DFT results

* CdRhNiPb in F-43m: hybrid DFT (HSE06) frequency of the lowest Γ-point optical mode (negative values denote imaginary frequencies) 87.11 cm-1
* CdZn<sub>2</sub>Te<sub>3</sub> in Cc, no. 9: bond-order (force field) volume per atom 29 Å^3/atom
* V<sub>2</sub>PdN in P6<sub>3</sub>/mmc, no. 194: mBEEF calculated electronic band gap 0.0 eV
* RbK3Zn2As2H2 in Pm, no. 6, uniaxial strain ε = -1.2% along [001]: DFT-PBEsol (remark: without LO-TO splitting) top zone-centre optical mode 1302 cm-1